Task: estimate the DFT (r2SCAN) result for monoclinic BaPd2BiAs (No. 11).
Answer: Bi 6p PDOS per atom integrated over occupied states 3.7, Bi 6p-band center vs. EF (occupied states) -2.81 eV, As 4s PDOS per atom integrated over occupied states 1.8, As 4s-band center vs. EF (occupied states) -10.87 eV, As 4p PDOS per atom integrated over occupied states 3.8 and As 4p-band center vs. EF (occupied states) -3.09 eV

Q: What does DFT (r2SCAN) give for Ba3InAlSi2 (Imm2)?
A: The Ba 5p PDOS per atom integrated over occupied states is 6.0, the Ba 5p-band center vs. EF (occupied states) is -13.96 eV, the In 5s PDOS per atom integrated over occupied states is 1.2, the In 5s-band center vs. EF (occupied states) is -5.87 eV, the In 5p PDOS per atom integrated over occupied states is 2.6 and the In 5p-band center vs. EF (occupied states) is -2.42 eV.